Computed values

formula, symmetry, case, theory, remark, result
Cr5Mn, Cmmm, -, DFT (r2SCAN), -, mean density of states in a window of roughly ±0.4 eV centred on EF 0.962 states/eV per atom
MnTiVSe₄, P1, "cadmium atom occupying a titanium lattice site (Cd_{Ti}), 1 in 4", SCAN+rVV10, doubtful: it includes the strain energy of another functional's geometry, substitution energy 3.13 eV